Simulation summary

* C18H34MgN4O14 (P-1): r2SCAN+rVV10 mean Bader basin volume (N) 15.3 Å³, mean Bader basin volume (H) 4.1 Å³, mean Bader basin volume (Mg) 4.5 Å³, mean Bader basin volume (C) 8.8 Å³, mean Bader basin volume (O) 17.4 Å³
* Zr10GeBi6 (P-31m): r2SCAN interband ε2 (0.5 eV) 66, interband ε2 (0.75 eV) 40, interband ε2 (1 eV) 39, interband ε2 (1.25 eV) 33, interband ε2 (1.5 eV) 25, interband ε2 (2 eV) 19
* Bi2SnS4 (R-3m): r2SCAN+rVV10 shifted to the HSE06 gap calculated onset above band gap 0.34 eV, onset of direct absorption at 10 per μm 1.79 eV, direct absorption at 589 nm 21 per μm, efficiency of an ideal solar cell 0.5 μm thick by direct absorption 24.4 %
* Rh4Pt5Cu (P4/mmm): r2SCAN shear modulus 107 GPa, Young's modulus 279 GPa, Poisson ratio 0.31, density 16.8 g/cm³, hydrostatic bulk modulus 246 GPa, universal anisotropy index 0.33
* Ba6Bi4O (P4/mnc): r2SCAN+rVV10 electrons per atom (filled shells, Ba 5p) 5.9, band centre from the valence band top (filled shells, Ba 5p) -13.86 eV, electrons per atom (filled shells, Bi 6s) 1.8, band centre from the valence band top (filled shells, Bi 6s) -10.00 eV, electrons per atom (filled shells, Bi 6p) 4.5, band centre from the valence band top (filled shells, Bi 6p) -1.47 eV
* SnAs3 (Pmm2): r2SCAN wavelength (dip in reflectance) 520 nm, reflectance (dip in reflectance) 61 %
* ordered Rb0.5Na0.5BH4 (P3m1): r2SCAN + SOC r2SCAN gap with the coupling 6.68 eV
* Mg14MnSn (Amm2): r2SCAN formation energy 0.0 eV/atom
* ordered VW0.5Mo0.5 (P4/mmm): r2SCAN volume 14 Å³/atom
* Sc4CoRh2Ga (R-3m): r2SCAN (remark: metallic, and in good metals electrons carry most of the heat) bulk over shear modulus 2.11, longitudinal sound speed 5.53 km/s, transverse sound speed 2.98 km/s, mean sound speed 3.33 km/s, Debye temperature 385 K, minimum lattice thermal conductivity 0.97 W/(m K)
* NiRhIn2 (P4/mmm): r2SCAN unscreened plasma energy of free electrons 5.79 eV, least unscreened plasma energy over polarisations 4.50 eV, lowest plasmon 12.10 eV, plasmonic quality −ε1/ε2 at 633 nm 0.12, sunlight absorbed by an opaque piece 43 %, daylight through a 10 nm film 39 %
* Fe2Ni8Al (C2/m): r2SCAN nearest neighbours (Fe–Ni) 2.43 Å, nearest neighbours (Ni–Ni) 2.44 Å, nearest neighbours (Ni–Al) 2.48 Å
* Ba2Sr2Bi2Se (I4/mmm): r2SCAN+rVV10 mean Bader charge (Ba) 1.34 e, mean Bader charge (Sr) 1.39 e, mean Bader charge (Bi) -1.97 e, mean Bader charge (Se) -1.51 e
* wurtzite InSb (P63mc): r2SCAN+rVV10 band centre from the valence band top (filled shells, Sb 5p) -2.59 eV
* TiNbCo2 (P4/mmm): r2SCAN bulk modulus 179 GPa
* SrLaReN4 (P21/m): r2SCAN shifted to the HSE06 gap refractive index at 589 nm (nearly perpendicular to the ab plane) 2.44, refractive index at 589 nm (along b) 2.45, refractive index at 589 nm (at 3° from a) 2.58
* RbInNpCl6 (P42nm): r2SCAN+U site moments (Np) 2.89 μB
* RbTlPuCl6 (Cc): r2SCAN+U mean Bader basin volume (Rb) 29.0 Å³, mean Bader basin volume (Tl) 33.2 Å³, mean Bader basin volume (Pu) 17.9 Å³, mean Bader basin volume (Cl) 32.9 Å³
* BaSrB12 (Fm-3m): r2SCAN interband onset 2.00 eV, sunlight absorbed by an opaque piece 72 %, daylight through a 10 nm film 57 %, mean interband ε2 from 800 to 2500 nm 0.02
* Th5Bi3 (P63/mcm): r2SCAN+rVV10 formation energy -0.5 eV/atom
* La6AgIn3 (P21/m): r2SCAN resistivity times mean free path along worst axis 43.6 ×10⁻¹⁶ Ω m²
* FrLaNb2O7 (P4/mmm): HSE06 calculated least direct gap 3.35 eV, calculated band gap with spin-orbit coupling 3.06 eV, calculated least direct gap with spin-orbit coupling 3.30 eV
* Sc2WO6 (P321): r2SCAN distance to the next valence band 0.00 eV
* Hf6FeGe2 (P-62m): r2SCAN states at the Fermi level per eV per atom of its element (Hf 5d) 0.88, states at the Fermi level per eV per atom of its element (Fe 3d) 0.97, states at the Fermi level per eV per atom of its element (Ge 4s) 0.010, states at the Fermi level per eV per atom of its element (Ge 4p) 0.14